We ran DFT-r2SCAN on HGaO2 in Pa-3 (remark: doubtful: it includes the strain energy of another functional's geometry) and found that its ΔE (vs. Pmn21 phase) is 105.3 meV/atom.